* tetragonal RbNa2SbO4 (space group I-42m): r2SCAN density-of-states mass of conduction electrons 0.47 m_e, conduction band effective density of states Nc at room temperature 8e+18 per cm³, E_CB2 − E_CB1 4.35 eV, effective mass of holes 7.4 m_e, density of states effective mass of holes 21 m_e, valence-band effective DOS at room temperature 2.3e+21 per cm³
* trigonal KBeAlH6 (space group P312): r2SCAN density-of-states mass of conduction electrons 0.61 m_e, conduction band effective density of states Nc at room temperature 1.2e+19 per cm³, E_CB2 − E_CB1 1.64 eV, effective mass of holes 2.8 m_e, density of states effective mass of holes 6.5 m_e, valence-band effective DOS at room temperature 4.2e+20 per cm³
* K3Tb(PO4)2 (space group P21/m): r2SCAN density-of-states mass of conduction electrons 0.65 m_e, conduction band effective density of states Nc at room temperature 1.3e+19 per cm³, E_CB2 − E_CB1 0.43 eV, effective mass of holes 10 m_e, density of states effective mass of holes 17 m_e, valence-band effective DOS at room temperature 1.7e+21 per cm³
* monoclinic BaGaH4I (space group C2/m): r2SCAN density-of-states mass of conduction electrons 0.81 m_e, conduction band effective density of states Nc at room temperature 1.8e+19 per cm³, E_CB2 − E_CB1 0.94 eV, effective mass of holes 2.8 m_e, density of states effective mass of holes 4.4 m_e, valence-band effective DOS at room temperature 2.3e+20 per cm³